Simulation summary

α-Li₃BO₃, n-type conduction
functional: HSE06 + SOC
thermopower at 900 K for a doping level of 1e+18 cm⁻³: -597 μV K⁻¹
thermopower at 900 K for a doping level of 1e+19 cm⁻³: -400 μV K⁻¹
thermopower at 900 K for a doping level of 1e+20 cm⁻³: -210 μV K⁻¹
thermopower at 900 K for a doping level of 1e+21 cm⁻³: -61 μV K⁻¹

ordered Hg₀.₅Cd₀.₅S (space group No. 160), n-type conduction
functional: HSE06 + SOC
thermopower at 900 K for a doping level of 1e+18 cm⁻³: -364 μV K⁻¹
thermopower at 900 K for a doping level of 1e+19 cm⁻³: -182 μV K⁻¹
thermopower at 900 K for a doping level of 1e+20 cm⁻³: -65 μV K⁻¹

BaMgSi (barium magnesium silicide) (space group No. 129), valence-band holes
functional: HSE06 + SOC
thermopower at 900 K for a doping level of 1e+18 cm⁻³: 28 μV K⁻¹
thermopower at 900 K for a doping level of 1e+19 cm⁻³: 30 μV K⁻¹
thermopower at 900 K for a doping level of 1e+20 cm⁻³: 40 μV K⁻¹
thermopower at 900 K for a doping level of 1e+21 cm⁻³: 49 μV K⁻¹

Sn(SCN)F (space group No. 62), valence-band holes
functional: HSE06 + SOC
thermopower at 900 K for a doping level of 1e+18 cm⁻³: 730 μV K⁻¹
thermopower at 900 K for a doping level of 1e+19 cm⁻³: 532 μV K⁻¹
thermopower at 900 K for a doping level of 1e+20 cm⁻³: 335 μV K⁻¹
thermopower at 900 K for a doping level of 1e+21 cm⁻³: 149 μV K⁻¹

LiNbF₆ (lithium niobium fluoride) (space group No. 148), valence-band holes
functional: r2SCAN + SOC
remark: The holes are so heavy that they may hop rather than move in bands, which the calculation assumes
thermopower at 900 K for a doping level of 1e+18 cm⁻³: 953 μV K⁻¹
thermopower at 900 K for a doping level of 1e+19 cm⁻³: 755 μV K⁻¹
thermopower at 900 K for a doping level of 1e+20 cm⁻³: 556 μV K⁻¹
thermopower at 900 K for a doping level of 1e+21 cm⁻³: 358 μV K⁻¹

ordered In₀.₅Ga₀.₅S (space group No. 140), valence-band holes
functional: r2SCAN + SOC
remark: The undoped crystal's own electrons and holes change the coefficient by 10 μV/K or more up to 10²⁰ per cm³ at 300 K, up to 10²⁰ at 600 K and up to 10²⁰ at 900 K, and the second set's often at heavier doping and lower temperature too. Those values, of which some even have their sign reversed, hang on the overlap, and on giving electrons and holes the same relaxation time. r2SCAN can close a real gap. HSE06 gives these bands no gap
thermopower at 900 K for a doping level of 1e+18 cm⁻³: -1 μV K⁻¹
thermopower at 900 K for a doping level of 1e+19 cm⁻³: 5 μV K⁻¹
thermopower at 900 K for a doping level of 1e+20 cm⁻³: 61 μV K⁻¹
thermopower at 900 K for a doping level of 1e+21 cm⁻³: 108 μV K⁻¹

Ba2NbN3 (space group C2/c), holes
functional: r2SCAN + SOC
thermopower at 900 K for a doping level of 1e+18 cm⁻³: 822 μV K⁻¹
thermopower at 900 K for a doping level of 1e+19 cm⁻³: 624 μV K⁻¹
thermopower at 900 K for a doping level of 1e+20 cm⁻³: 426 μV K⁻¹
thermopower at 900 K for a doping level of 1e+21 cm⁻³: 233 μV K⁻¹

LiBr·H₂O (space group No. 63), n-type conduction
functional: r2SCAN + SOC
thermopower at 900 K for a doping level of 1e+18 cm⁻³: -519 μV K⁻¹
thermopower at 900 K for a doping level of 1e+19 cm⁻³: -323 μV K⁻¹
thermopower at 900 K for a doping level of 1e+20 cm⁻³: -144 μV K⁻¹

SrV2O6 (space group C2/c), holes
functional: r2SCAN + SOC
remark: The holes are so heavy that they may hop rather than move in bands, which the calculation assumes
thermopower at 900 K for a doping level of 1e+18 cm⁻³: 913 μV K⁻¹
thermopower at 900 K for a doping level of 1e+19 cm⁻³: 714 μV K⁻¹
thermopower at 900 K for a doping level of 1e+20 cm⁻³: 516 μV K⁻¹
thermopower at 900 K for a doping level of 1e+21 cm⁻³: 319 μV K⁻¹

CsTa(PO₄)₂ (space group No. 12), valence-band holes
functional: r2SCAN + SOC
remark: The holes are so heavy that they may hop rather than move in bands, which the calculation assumes
thermopower at 900 K for a doping level of 1e+18 cm⁻³: 834 μV K⁻¹
thermopower at 900 K for a doping level of 1e+19 cm⁻³: 635 μV K⁻¹
thermopower at 900 K for a doping level of 1e+20 cm⁻³: 437 μV K⁻¹
thermopower at 900 K for a doping level of 1e+21 cm⁻³: 241 μV K⁻¹

Ba₂YO₃F (space group No. 129), n-type conduction
functional: HSE06 + SOC
thermopower at 900 K for a doping level of 1e+18 cm⁻³: -593 μV K⁻¹
thermopower at 900 K for a doping level of 1e+19 cm⁻³: -395 μV K⁻¹
thermopower at 900 K for a doping level of 1e+20 cm⁻³: -202 μV K⁻¹
thermopower at 900 K for a doping level of 1e+21 cm⁻³: -61 μV K⁻¹

MgWO₄ (magnesium tungsten oxide) (space group No. 13), n-type conduction
functional: r2SCAN + SOC
thermopower at 900 K for a doping level of 1e+18 cm⁻³: -788 μV K⁻¹
thermopower at 900 K for a doping level of 1e+19 cm⁻³: -590 μV K⁻¹
thermopower at 900 K for a doping level of 1e+20 cm⁻³: -392 μV K⁻¹
thermopower at 900 K for a doping level of 1e+21 cm⁻³: -198 μV K⁻¹